Relaxed structures from a DFT study of the As vacancy at the As core of the perfect 60° dislocation in GaAs (F-43m)

They can include metastable forms and reference structures, such as a clean host or a free molecule. Learned potentials proposed many of the starting structures, and made any amorphous part.

The defect in the perfect supercell (As287Ga288, charge -3), relaxed in r2SCAN:
575
Lattice="20.8284 -19.6372 0 20.8284 19.6372 0 0 0 16.0337" pbc="T T T"
As 16.203 -13.904 -0.001
As 11.575 -10.626 0
As 18.52 -10.631 -0.002
Ga 13.89 -9.811 -0.001
As 13.889 -7.355 -0.001
Ga 9.255 -6.537 -0.002
Ga 16.205 -6.54 -0.001
As 16.204 -4.085 -0.001
As 30.175 -4.057 0.002
Ga 11.567 -3.265 -0.001
Ga 18.522 -3.27 -0.002
Ga 32.548 -3.216 0.002
As 11.568 -0.811 -0.001
As 18.521 -0.816 -0.001
As 32.42 -0.763 0.032
Ga 13.884 0.008 -0.001
As 13.887 2.46 -0.001
As 27.785 2.457 -0.002
As 34.717 2.46 0.002
Ga 9.25 3.281 -0.002
Ga 16.205 3.278 -0.001
As 9.258 5.732 -0.002
As 16.206 5.727 -0.001
As 30.091 5.737 -0.002
Ga 11.573 6.561 -0.001
Ga 32.408 6.553 -0.001
Ga 13.91 9.817 0.018
Ga 20.824 9.832 -0.001
As 13.938 12.236 0.018
Ga 16.212 13.201 0.024
Ga 35.943 -3.328 1.926
Ga 19.654 -16.374 1.999
As 19.67 -13.912 2.002
As 26.614 -13.905 2.002
Ga 15.047 -13.088 2.002
Ga 21.981 -13.092 2.002
As 15.047 -10.629 2.004
As 21.992 -10.634 2.002
As 28.939 -10.628 2.001
Ga 10.417 -9.809 2.003
Ga 17.362 -9.815 2.002
Ga 24.308 -9.813 2.001
As 10.415 -7.353 2.003
As 17.364 -7.358 2.003
As 24.318 -7.358 2.001
As 31.264 -7.351 1.997
Ga 12.73 -6.537 2.003
Ga 19.681 -6.543 2.002
Ga 26.64 -6.537 1.995
Ga 33.587 -6.522 1.98
As 5.775 -4.083 1.999
As 12.728 -4.082 2.003
As 19.681 -4.088 2.002
As 26.637 -4.083 2.002
As 33.591 -4.072 2.047
Ga 8.088 -3.266 2.001
Ga 15.044 -3.267 2.003
Ga 22 -3.272 2
Ga 28.967 -3.276 1.981
As 1.132 -0.822 1.993
As 8.091 -0.811 2.002
As 15.044 -0.813 2.003
As 21.996 -0.817 2.002
As 28.946 -0.813 2.005
As 35.856 -0.842 1.974
Ga 3.443 -0.003 1.999
Ga 10.406 0.007 2.003
Ga 17.362 0.003 2.003
Ga 24.316 0 2
Ga 31.26 0.029 2.004
Ga 38.158 -0.027 1.982
As 38.176 2.444 1.997
As 3.46 2.454 2.001
As 10.411 2.46 2.003
As 17.363 2.455 2.003
As 24.311 2.456 2.002
As 31.244 2.484 2.016
Ga 5.773 3.277 2.002
Ga 12.727 3.281 2.003
Ga 19.678 3.277 2.002
Ga 26.629 3.274 2.001
Ga 33.568 3.277 1.998
As 12.733 5.731 2.003
As 19.677 5.728 2.001
As 26.622 5.732 2.002
As 33.56 5.739 2.006
Ga 15.055 6.541 2.012
Ga 8.101 6.557 2.002
Ga 21.991 6.551 2.002
Ga 28.936 6.554 2.002
As 15.061 8.98 2.016
As 21.988 9.003 2.001
As 28.931 9.011 2.002
Ga 10.43 9.838 1.998
Ga 17.367 9.829 2.007
Ga 24.3 9.825 2.002
As 17.364 12.271 2
As 24.297 12.279 2
Ga 19.663 13.1 2.009
Ga 26.607 13.1 2.001
As 19.632 15.549 1.974
Ga 21.942 16.357 1.993
As 20.82 -17.186 4.005
Ga 23.129 -16.366 4.006
As 16.2 -13.911 4.007
As 23.142 -13.908 4.007
Ga 18.513 -13.094 4.006
Ga 25.455 -13.086 4.007
As 11.574 -10.625 4.009
As 18.518 -10.635 4.007
As 25.465 -10.632 4.007
Ga 13.89 -9.812 4.008
Ga 20.833 -9.817 4.006
Ga 27.782 -9.809 4.005
As 13.889 -7.355 4.008
As 20.839 -7.361 4.006
As 27.788 -7.356 4.006
Ga 9.255 -6.535 4.006
Ga 16.205 -6.541 4.007
Ga 23.157 -6.543 4.005
Ga 30.111 -6.535 4
As 9.251 -4.081 4.007
As 16.204 -4.085 4.007
As 23.154 -4.088 4.006
As 30.102 -4.082 4.006
As 37.033 -4.088 4.003
Ga 4.611 -3.27 4.003
Ga 11.566 -3.265 4.007
Ga 18.522 -3.272 4.006
Ga 25.474 -3.272 4.004
Ga 32.43 -3.277 4.014
As 4.615 -0.814 4.004
As 11.568 -0.811 4.007
As 18.521 -0.818 4.006
As 25.467 -0.816 4.008
As 32.406 -0.814 4.007
As 39.329 -0.825 3.999
Ga 6.928 0.005 4.006
Ga 13.884 0.006 4.008
Ga 20.838 0 4.006
Ga 27.789 -0.002 4.004
Ga 34.733 -0.02 3.982
Ga 41.636 -0.01 4.004
As 34.714 2.448 4.005
As 6.937 2.461 4.006
As 13.887 2.458 4.008
As 20.837 2.454 4.005
As 27.78 2.459 4.009
Ga 9.252 3.282 4.007
Ga 16.207 3.271 4.011
Ga 23.153 3.274 4.006
Ga 30.093 3.291 4.013
Ga 37.027 3.263 4.001
As 9.26 5.735 4.006
As 16.211 5.718 4.013
As 23.15 5.729 4.006
As 30.087 5.747 4.013
Ga 18.524 6.547 4.009
Ga 11.577 6.559 4.006
Ga 25.464 6.55 4.006
Ga 32.406 6.555 4.009
As 11.582 9.009 4.006
As 18.525 8.995 4.008
As 25.461 9.006 4.006
Ga 13.902 9.832 4.006
Ga 20.834 9.823 4.008
Ga 27.772 9.83 4.005
As 13.899 12.279 4
As 20.834 12.274 4.007
As 27.77 12.285 4.005
Ga 16.219 13.099 4.003
Ga 23.14 13.096 4.008
As 23.13 15.55 3.998
Ga 18.512 16.349 4.002
Ga 19.661 -16.372 6.011
As 19.67 -13.911 6.011
As 26.615 -13.904 6.012
Ga 15.046 -13.092 6.011
Ga 21.982 -13.092 6.011
As 15.046 -10.632 6.011
As 21.991 -10.635 6.011
As 28.938 -10.628 6.012
Ga 10.416 -9.806 6.011
Ga 17.361 -9.817 6.011
Ga 24.306 -9.815 6.011
As 10.415 -7.351 6.012
As 17.364 -7.36 6.011
As 24.311 -7.36 6.012
As 31.259 -7.354 6.012
Ga 12.73 -6.537 6.011
Ga 19.681 -6.544 6.011
Ga 26.631 -6.541 6.012
Ga 33.584 -6.54 6.012
As 5.775 -4.082 6.012
As 12.728 -4.082 6.012
As 19.678 -4.089 6.012
As 26.625 -4.086 6.012
As 33.571 -4.088 6.012
Ga 8.088 -3.265 6.012
Ga 15.044 -3.267 6.011
Ga 21.996 -3.272 6.011
Ga 28.948 -3.274 6.011
Ga 35.892 -3.282 6.012
As 1.146 -0.819 6.011
As 8.091 -0.81 6.011
As 15.045 -0.814 6.012
As 21.993 -0.817 6.012
As 28.941 -0.815 6.012
As 35.867 -0.821 6.011
Ga 3.455 0 6.011
Ga 10.406 0.008 6.012
Ga 17.364 -0.003 6.011
Ga 24.311 0 6.012
Ga 31.265 -0.001 6.011
Ga 38.181 -0.017 6.011
As 17.366 2.447 6.012
As 38.18 2.448 6.011
As 3.464 2.457 6.012
As 10.412 2.462 6.012
As 24.307 2.456 6.012
As 31.246 2.462 6.012
Ga 5.777 3.278 6.011
Ga 12.729 3.282 6.012
Ga 19.682 3.272 6.012
Ga 26.624 3.275 6.011
Ga 33.568 3.266 6.011
As 12.733 5.733 6.012
As 19.683 5.722 6.012
As 26.619 5.733 6.012
As 33.56 5.73 6.011
Ga 21.995 6.548 6.012
Ga 8.102 6.556 6.012
Ga 15.051 6.552 6.012
Ga 28.93 6.565 6.011
As 15.053 9.001 6.012
As 21.994 9 6.012
As 28.929 9.019 6.012
Ga 10.428 9.832 6.012
Ga 17.369 9.823 6.012
Ga 24.304 9.824 6.012
As 17.365 12.271 6.012
As 24.304 12.279 6.011
Ga 19.675 13.092 6.012
Ga 26.612 13.1 6.012
As 19.676 15.546 6.012
Ga 21.979 16.361 6.011
As 20.82 -17.186 8.018
Ga 23.129 -16.366 8.017
As 16.2 -13.911 8.016
As 23.142 -13.908 8.016
Ga 18.513 -13.094 8.017
Ga 25.455 -13.087 8.016
As 11.574 -10.625 8.014
As 18.518 -10.635 8.016
As 25.464 -10.632 8.016
Ga 13.89 -9.812 8.015
Ga 20.833 -9.817 8.017
Ga 27.782 -9.809 8.018
As 13.889 -7.355 8.015
As 20.839 -7.361 8.017
As 27.788 -7.356 8.017
Ga 9.255 -6.535 8.017
Ga 16.205 -6.541 8.016
Ga 23.157 -6.543 8.018
Ga 30.11 -6.535 8.023
As 9.251 -4.081 8.017
As 16.204 -4.085 8.016
As 23.153 -4.088 8.017
As 30.101 -4.082 8.017
As 37.033 -4.088 8.02
Ga 4.611 -3.27 8.02
Ga 11.566 -3.265 8.016
Ga 18.522 -3.272 8.017
Ga 25.474 -3.272 8.02
Ga 32.43 -3.277 8.01
As 4.615 -0.814 8.019
As 11.568 -0.811 8.016
As 18.521 -0.818 8.017
As 25.467 -0.816 8.015
As 32.406 -0.814 8.017
As 39.329 -0.825 8.024
Ga 6.928 0.005 8.017
Ga 13.884 0.006 8.015
Ga 20.838 0 8.018
Ga 27.789 -0.002 8.019
Ga 34.733 -0.02 8.041
Ga 41.636 -0.01 8.019
As 34.714 2.448 8.018
As 6.937 2.461 8.017
As 13.887 2.458 8.016
As 20.837 2.454 8.018
As 27.78 2.459 8.014
Ga 9.252 3.282 8.017
Ga 16.207 3.271 8.012
Ga 23.153 3.274 8.018
Ga 30.093 3.291 8.01
Ga 37.027 3.263 8.022
As 9.26 5.735 8.017
As 16.211 5.718 8.01
As 23.15 5.729 8.018
As 30.087 5.747 8.011
Ga 18.524 6.547 8.014
Ga 11.577 6.559 8.017
Ga 25.464 6.55 8.017
Ga 32.406 6.555 8.014
As 11.582 9.009 8.018
As 18.524 8.996 8.015
As 25.461 9.006 8.018
Ga 13.902 9.832 8.017
Ga 20.834 9.823 8.015
Ga 27.772 9.83 8.018
As 13.899 12.28 8.023
As 20.834 12.274 8.017
As 27.77 12.285 8.018
Ga 16.219 13.099 8.02
Ga 23.14 13.096 8.015
As 23.129 15.55 8.025
Ga 18.512 16.349 8.021
Ga 19.654 -16.374 10.024
As 19.67 -13.912 10.021
As 26.614 -13.905 10.021
Ga 15.047 -13.088 10.021
Ga 21.981 -13.092 10.021
As 15.047 -10.629 10.019
As 21.992 -10.634 10.021
As 28.939 -10.628 10.022
Ga 10.417 -9.809 10.02
Ga 17.362 -9.815 10.021
Ga 24.308 -9.813 10.022
As 10.415 -7.353 10.02
As 17.364 -7.358 10.02
As 24.318 -7.358 10.022
As 31.264 -7.351 10.026
Ga 12.73 -6.537 10.02
Ga 19.681 -6.543 10.021
Ga 26.64 -6.538 10.029
Ga 33.586 -6.521 10.044
As 5.775 -4.083 10.024
As 12.728 -4.082 10.02
As 19.681 -4.088 10.022
As 26.636 -4.084 10.021
As 33.59 -4.072 9.978
Ga 8.088 -3.266 10.022
Ga 15.044 -3.267 10.02
Ga 22 -3.272 10.023
Ga 28.967 -3.276 10.042
As 1.132 -0.822 10.03
As 8.091 -0.811 10.021
As 15.044 -0.813 10.02
As 21.996 -0.817 10.021
As 28.945 -0.813 10.018
As 35.856 -0.842 10.049
Ga 3.442 -0.003 10.024
Ga 10.406 0.007 10.021
Ga 17.362 0.003 10.021
Ga 24.316 0 10.023
Ga 31.26 0.029 10.019
Ga 38.158 -0.027 10.041
As 38.176 2.444 10.026
As 3.46 2.454 10.022
As 10.411 2.46 10.021
As 17.363 2.455 10.02
As 24.311 2.456 10.021
As 31.244 2.484 10.008
Ga 5.773 3.277 10.021
Ga 12.727 3.281 10.02
Ga 19.678 3.277 10.021
Ga 26.629 3.274 10.022
Ga 33.568 3.277 10.025
As 12.733 5.731 10.02
As 19.677 5.728 10.022
As 26.622 5.732 10.021
As 33.56 5.739 10.017
Ga 15.055 6.541 10.011
Ga 8.101 6.557 10.021
Ga 21.991 6.551 10.021
Ga 28.936 6.554 10.021
As 15.061 8.98 10.007
As 21.988 9.003 10.023
As 28.931 9.011 10.021
Ga 10.43 9.837 10.025
Ga 17.367 9.829 10.017
Ga 24.3 9.825 10.021
As 17.364 12.271 10.023
As 24.297 12.279 10.023
Ga 19.663 13.1 10.015
Ga 26.607 13.1 10.022
As 19.632 15.549 10.05
Ga 21.942 16.357 10.03
Ga 35.943 -3.328 10.097
As 20.809 -17.197 12.027
Ga 23.118 -16.372 12.026
As 16.203 -13.904 12.024
As 23.139 -13.912 12.025
Ga 18.513 -13.09 12.026
Ga 25.453 -13.086 12.025
As 11.575 -10.626 12.024
As 18.52 -10.632 12.025
As 25.469 -10.63 12.025
Ga 13.89 -9.811 12.024
Ga 20.835 -9.815 12.025
Ga 27.787 -9.801 12.028
As 13.889 -7.355 12.024
As 20.84 -7.359 12.025
As 27.81 -7.346 12.029
Ga 9.255 -6.537 12.024
Ga 16.205 -6.54 12.024
Ga 23.159 -6.542 12.026
Ga 30.139 -6.512 12.047
As 9.253 -4.082 12.025
As 16.204 -4.085 12.024
As 23.161 -4.087 12.027
As 30.174 -4.057 12.021
Ga 4.601 -3.271 12.027
Ga 11.567 -3.265 12.024
Ga 18.522 -3.27 12.025
Ga 25.486 -3.273 12.03
Ga 32.547 -3.217 12.023
As 39.289 -0.852 12.049
As 4.612 -0.816 12.027
As 11.568 -0.811 12.024
As 18.521 -0.816 12.025
As 25.474 -0.816 12.025
As 32.419 -0.764 11.991
Ga 6.925 0.004 12.025
Ga 13.884 0.008 12.024
Ga 20.839 0.002 12.025
Ga 27.799 -0.003 12.028
Ga 41.591 -0.027 12.032
As 6.935 2.458 12.025
As 13.887 2.46 12.024
As 20.836 2.456 12.025
As 27.785 2.457 12.025
As 34.716 2.46 12.021
Ga 9.25 3.281 12.025
Ga 16.204 3.278 12.024
Ga 23.154 3.275 12.025
Ga 30.104 3.277 12.028
Ga 37.022 3.271 12.034
As 9.258 5.732 12.025
As 16.206 5.727 12.024
As 23.149 5.73 12.025
As 30.091 5.737 12.025
Ga 11.573 6.56 12.025
Ga 18.518 6.558 12.025
Ga 25.464 6.55 12.025
Ga 32.408 6.553 12.024
As 11.585 9.006 12.026
As 18.514 9.006 12.028
As 25.46 9.006 12.025
Ga 13.91 9.817 12.006
Ga 20.824 9.832 12.024
Ga 27.772 9.827 12.025
As 13.937 12.237 12.006
As 20.817 12.28 12.029
As 27.77 12.282 12.025
Ga 23.124 13.096 12.025
Ga 16.212 13.201 11.999
As 23.118 15.55 12.032
Ga 18.334 16.305 12.034
Ga 34.768 -0.01 12.12
As 36.836 -4.033 12.239
Ga 19.634 -16.387 14.028
As 19.666 -13.92 14.028
As 26.613 -13.906 14.028
Ga 15.047 -13.087 14.028
Ga 21.977 -13.095 14.028
As 15.047 -10.628 14.028
As 21.992 -10.636 14.028
As 28.945 -10.628 14.028
Ga 10.418 -9.81 14.028
Ga 17.362 -9.814 14.028
Ga 24.308 -9.813 14.028
Ga 31.262 -9.78 14.028
As 10.415 -7.354 14.028
As 17.364 -7.357 14.028
As 24.319 -7.358 14.028
As 31.333 -7.336 14.028
Ga 12.73 -6.538 14.028
Ga 19.681 -6.542 14.028
Ga 26.641 -6.537 14.028
Ga 33.708 -6.5 14.029
As 5.774 -4.084 14.028
As 12.729 -4.083 14.028
As 19.681 -4.087 14.028
As 26.657 -4.083 14.028
Ga 33.49 -4.114 14.029
Ga 8.087 -3.267 14.028
Ga 15.045 -3.266 14.028
Ga 22 -3.271 14.028
Ga 28.996 -3.279 14.028
As 35.798 -1.093 14.028
As 1.127 -0.825 14.028
As 8.091 -0.812 14.028
As 15.045 -0.812 14.028
As 21.997 -0.816 14.028
As 28.955 -0.817 14.028
Ga 38.011 -0.072 14.028
Ga 3.437 -0.006 14.028
Ga 10.406 0.008 14.028
Ga 17.362 0.004 14.028
Ga 24.317 0 14.028
Ga 31.285 -0.014 14.028
As 38.161 2.416 14.028
As 3.458 2.452 14.028
As 10.412 2.461 14.028
As 17.363 2.456 14.028
As 24.311 2.456 14.028
As 31.256 2.456 14.028
Ga 5.77 3.275 14.028
Ga 12.727 3.284 14.028
Ga 19.678 3.278 14.028
Ga 26.63 3.273 14.028
Ga 33.575 3.276 14.028
As 12.732 5.734 14.028
As 19.676 5.73 14.028
As 26.622 5.731 14.028
As 33.56 5.738 14.028
Ga 8.1 6.558 14.028
Ga 15.05 6.559 14.028
Ga 21.99 6.553 14.028
Ga 28.937 6.554 14.028
As 15.05 9.001 14.029
As 21.985 9.006 14.028
As 28.931 9.011 14.028
Ga 24.297 9.826 14.028
Ga 17.354 9.86 14.028
As 17.327 12.298 14.028
As 24.294 12.279 14.028
Ga 19.631 13.108 14.028
Ga 26.605 13.098 14.028
As 19.606 15.554 14.028
Ga 21.916 16.353 14.028
As 36.837 -4.033 15.818
Ga 34.768 -0.01 15.936
As 20.809 -17.197 16.029
Ga 23.118 -16.372 16.031
As 23.139 -13.912 16.032
Ga 18.514 -13.09 16.03
Ga 25.453 -13.086 16.032
As 25.469 -10.63 16.032
Ga 20.835 -9.815 16.031
Ga 27.787 -9.801 16.028
As 20.84 -7.359 16.032
As 27.81 -7.346 16.028
Ga 23.159 -6.542 16.031
Ga 30.139 -6.512 16.01
As 9.253 -4.082 16.032
As 23.162 -4.087 16.03
Ga 4.601 -3.271 16.029
Ga 25.486 -3.273 16.027
As 39.289 -0.851 16.007
As 4.612 -0.816 16.03
As 25.475 -0.816 16.032
Ga 6.925 0.004 16.031
Ga 20.839 0.002 16.032
Ga 27.799 -0.003 16.029
Ga 41.591 -0.027 16.024
As 6.935 2.458 16.032
As 20.836 2.456 16.032
Ga 23.153 3.276 16.032
Ga 30.104 3.277 16.028
Ga 37.022 3.271 16.022
As 23.149 5.73 16.032
Ga 18.518 6.558 16.032
Ga 25.464 6.55 16.032
As 11.585 9.007 16.031
As 18.514 9.006 16.028
As 25.46 9.006 16.032
Ga 27.772 9.827 16.032
As 20.817 12.28 16.028
As 27.77 12.282 16.032
Ga 23.124 13.096 16.031
As 23.118 15.55 16.025
Ga 18.334 16.305 16.023
